DFT results

When Y4Ta11ReO36 [P1] is calculated with r2SCANh (remark: the magnetic order is undecided), the largest local moment is 0.77 μB and the volume magnetization μ_0M is 0.04 T.

We ran DFT (r2SCAN) on the LaIr2Si (118) surface [I41/amd] and found that its work function Φ is 3.86 eV.